DFT results

Calculations on the O recoil in InGaZnO4 (layered, Ga/Zn-ordered structure, axes b < a < c, bonded to 3 In and 1 Zn, 182-atom cell at 0 K, kicked along [0.54 -0.85 1], 38° from pointing at a bonded neighbour, on a line that passes 0.7 Å from the O atom 4.7 Å ahead, one trajectory after a recoil of 18.8 eV) with r²SCAN molecular dynamics (remark: may be off, as a trajectory didn't conserve energy well) yield a potential energy relative to the perfect crystal at 28.63 fs of 11.28 eV, a potential energy relative to the perfect crystal at 41.47 fs of 13.68 eV, a potential energy relative to the perfect crystal at 63.05 fs of 13.07 eV, a potential energy relative to the perfect crystal at 94.76 fs of 12.90 eV, a potential energy relative to the perfect crystal at 138.74 fs of 12.87 eV and a potential energy relative to the perfect crystal at 209.11 fs of 11.30 eV.
Calculations on the B recoil in cubic BN [F-43m] (bonded to 4 N, 184-atom cell at 0 K, kicked along [-1 1 0.2], 43° from pointing at a bonded neighbour, on a line that passes 0.3 Å from the B atom 2.5 Å ahead, one trajectory after a recoil of 117 eV) with r2SCAN (remark: not checked against measurements) yield a trajectory maximum of E_pot − E_pot(perfect crystal) of 85.90 eV.